Calculations on RuCoPtSi6 in Imm2 (-0.75% biaxial strain in the (100) plane) with LAK yield a volume of 14.2 Å³ per atom.
Calculations on Hf3Zr3C2N2 in Pm (+0.8% biaxial strain in the (010) plane) with DFT (LDA) yield a lattice constant a of 5.663 Å, a lattice constant b of 3.221 Å, a lattice constant c of 8.055 Å, a density of 10.04 g/cm³, a mean distance to the nearest neighbour of 2.235 Å and a shortest distance from N to its first shell of neighbours of 2.204 Å.
Calculations on a sheet of Mg2PBr with DFT-PBEsol yield a lowest optical phonon at the zone centre (negative if imaginary) of 52.08 cm⁻¹.
With DFT-PBE, we obtain for Ti6GaPb in P-6m2 (at 8 GPa) a change in volume of -6.078 %.